Zn2Ni3Sm in P6/mmm was studied in DFT (PBE), where its ρ equals 8.35 g/cc and its DOS at the Fermi level equals 0.55 per eV per atom.
RbLu2F7 in Cmmm was studied in r²SCAN+rVV10, where its ρ equals 5.86 g/cc, its energy above the lowest-energy combination of other phases equals 33 meV per atom and its energy of cohesion equals 5.79 eV atom⁻¹.
Within DFT (PBE), Mo2UPaB6 in P-6m2 is found to have a ρ of 10.10 g/cc, an energy above the lowest-energy combination of other phases of 65 meV per atom, an energy of cohesion of 6.85 eV atom⁻¹ and a DOS at the Fermi level of 0.81 per eV per atom.
Within r²SCAN+rVV10, NaH4BO4 in I4_1/a is found to have a ρ of 2.22 g/cc, an energy above the lowest-energy combination of other phases of 67 meV per atom and an energy of cohesion of 4.40 eV atom⁻¹. Experimentally, NaH4BO4 (triclinic, P-1) has a density of 1.905 g/cm³ (298 K).
GaLu4S8 in F-43m was studied in DFT (PBE), where its ρ equals 5.35 g/cc, its energy above the lowest-energy combination of other phases equals 141 meV per atom, its energy of cohesion equals 4.92 eV atom⁻¹ and its DOS at the Fermi level equals 0.64 per eV per atom.
Within r²SCAN+rVV10, Pd2HgSb2 in P21/m (no spin) is found to have a ρ of 10.10 g/cc, an energy of cohesion of 3.36 eV atom⁻¹ and a DOS at the Fermi level of 0.389 per eV per atom.
Au2GdSrGe2 in P-3m1 was studied in DFT (r2SCAN), where its ρ equals 9.21 g/cc, its energy of cohesion equals 4.22 eV atom⁻¹ and its DOS at the Fermi level equals 0.53 per eV per atom.
Within DFT (r2SCAN), H2Si3O5 in Ama2 is found to have a ρ of 1.20 g/cc, an energy above the lowest-energy combination of other phases of 39 meV per atom and an energy of cohesion of 5.52 eV atom⁻¹.
CrBeO4 in F-43m was studied in r²SCAN+U, where its ρ equals 1.98 g/cc and its energy above the lowest-energy combination of other phases equals 28 meV per atom.
Sr3Zr2O9 in Cmc2_1 was studied in r²SCAN+rVV10, where its ρ equals 5.25 g/cc, its energy above the lowest-energy combination of other phases equals 42 meV per atom and its energy of cohesion equals 6.14 eV atom⁻¹.
Within DFT (r2SCAN), ScCuS2 in P3m1 is found to have a ρ of 3.96 g/cc, an energy above the lowest-energy combination of other phases of -30 meV per atom and an energy of cohesion of 4.95 eV atom⁻¹.
Within r²SCAN+U, V2CeO7 in Cmc2_1 is found to have a ρ of 4.89 g/cc and an energy above the lowest-energy combination of other phases of 86 meV per atom.
Within DFT (r2SCAN), TaTiB6 in Cm is found to have a ρ of 7.32 g/cc, an energy above the lowest-energy combination of other phases of 101 meV per atom, an energy of cohesion of 6.84 eV atom⁻¹ and a DOS at the Fermi level of 0.28 per eV per atom.
YGdH4 in P4/mmm was studied in DFT (r2SCAN), where its ρ equals 5.76 g/cc, its energy above the lowest-energy combination of other phases equals 1 meV per atom, its energy of cohesion equals 3.68 eV atom⁻¹ and its DOS at the Fermi level equals 0.23 per eV per atom.
Within r²SCAN+rVV10, ScSO4Br in C2/c is found to have a ρ of 3.24 g/cc, an energy above the lowest-energy combination of other phases of 24 meV per atom and an energy of cohesion of 5.07 eV atom⁻¹.
Within DFT (r2SCAN), CrBaS2 in P4/nmm is found to have a ρ of 4.32 g/cc, an energy above the lowest-energy combination of other phases of 14 meV per atom, an energy of cohesion of 4.52 eV atom⁻¹ and a DOS at the Fermi level of 0.09 per eV per atom.